{"formula": "NaMg₂Se₂O₇H", "sg": "No. 62", "xc": "r²SCAN", "volume [Å³ per atom]": 13}